[LDA] L12-ordered CuAu₃, constrained to the LiAu₃ lattice (remark: doubtful): average DOS within approximately ±0.2 eV of the Fermi level = 0.315 states/eV per atom
[LDA] tetragonal perovskite lead titanate: calculated E_g = 1.52 eV
[r²SCAN] titanium nickel antimonide TiNiSb (space group F-43m): average DOS within approximately ±0.2 eV of the Fermi level = 0.992 states/eV per atom, ⟨v_F⟩ = 2.664 10⁵ m/s
[LDA] ordered Cd₀.₅Mg₀.₅S (space group P3m1): mean atomic volume = 22.8 Å³ per atom